Task: estimate the r2SCAN result for Sr2Rh4InGe3 (P-4m2) (remark: metallic, and in good metals electrons carry most of the heat).
Answer: bulk modulus divided by modulus of rigidity 2.92, longitudinal speed of sound 4.58 km s⁻¹, transverse speed of sound 2.22 km s⁻¹, average speed of sound 2.50 km s⁻¹, Debye temperature (Θ_D) 277 K and κ_L,min 0.69 W/mK

Q: What does r2SCAN give for La4NS3Cl3 (P63mc)?
A: The bulk modulus divided by modulus of rigidity is 2.71, the longitudinal speed of sound is 4.36 km s⁻¹, the transverse speed of sound is 2.17 km s⁻¹, the average speed of sound is 2.43 km s⁻¹, the Debye temperature (Θ_D) is 248 K and the κ_L,min is 0.57 W/mK.